r2SCAN on r2SCAN+rVV10 geometries gives a surface O atom (bonded to H and Al, and to Ga of the adsorbate; 0.6 Å below the adsorbate-free surface's top heavy atom) beside intact adsorbed GaEt3 on amorphous Al2O3 with 7.2 OH groups/nm² (adsorbed at a surface density of 0.90 × 10¹⁴ per cm²) (remark: one small patch, and a learned potential made the glass; the surface is metastable, as it has a lower form) a Bader charge of O (ground state) of -1.40 e and a Bader charge of O (with the core hole, counting its charge) of -1.02 e.
r2SCAN on r2SCAN+rVV10 geometries gives a surface O atom (bonded to 2 Si; 2.8 Å below the adsorbate-free surface's top heavy atom) beside reacted RuO4 (turned into CH3O4Ru (with CH3 from the slab, on Si)) on amorphous SiO2 with 4.1 Si-CH3 per nm² (coverage 0.69 per nm²) (remark: one small patch, and a learned potential made the glass; other products may be lower) a Bader charge of O (ground state) of -1.63 e and a Bader charge of O (with the core hole, counting its charge) of -0.90 e.
DFT-r2SCAN predicts that Zr on Hf's site next to interstitial O in monoclinic HfO2 in P21/c (charge 0, on the O site with 3 Hf at 2.04 to 2.14 Å) has a Bader charge of O (one atom 2.9 Å from the defect's centre) of -1.34 e, a Bader charge of O (one atom 3.0 Å from the defect's centre) of -1.35 e, a Bader charge of Hf (one atom 3.1 Å from the defect's centre) of 2.65 e, a Bader charge of O (one atom 3.1 Å from the defect's centre, the lower in value of 2 sorts there) of -1.35 e, a Bader charge of O (one atom 3.1 Å from the defect's centre, the higher in value of 2 sorts there) of -1.29 e and a Bader charge of O (one atom 3.2 Å from the defect's centre) of -1.35 e.
r2SCAN on r2SCAN+rVV10 geometries gives a surface O atom (bonded to Ga, and to W of the adsorbate; 0.6 Å below the adsorbate-free surface's top heavy atom) beside the adsorbed product of the step O-WF5* + H2O → O-WF4(OH)* + HF (earlier: WF6 binds at O-H and loses F as HF) on amorphous InGaZnO4 with 6.9 OH per nm² (coverage 0.86 per nm²) (remark: one small patch, and a learned potential made the glass; the surface is metastable, as it has a lower form; the product may have lower forms) a Bader charge of O (ground state) of -1.06 e and a Bader charge of O (with the core hole, counting its charge) of -0.68 e.